Computed values

monocalcium silicate (CaSiO3) [R-3c, no. 167] was studied in PBEsol+D3, where its largest normal-mode wavenumber at the simulation cell's Brillouin-zone center equals 1065 cm-1.
Within DFT (PBE), an ultrathin sheet of Ge4Se3S is found to have a largest normal-mode wavenumber at the simulation cell's Brillouin-zone center of 292.4 cm-1 and a mixing energy relative to isostructural GeSe and GeS sheets of 3.514 meV per atom.
ZnCd3O4 [Pm-3m, no. 221] was studied in SevenNet-l3i5 (machine-learned potential), where its largest normal-mode wavenumber at the simulation cell's Brillouin-zone center equals 404.8 cm-1.
K2ReI4Cl2 [I4/mmm, no. 139] was studied in SevenNet-0 (machine-learned potential), where its largest normal-mode wavenumber at the simulation cell's Brillouin-zone center equals 273.7 cm-1.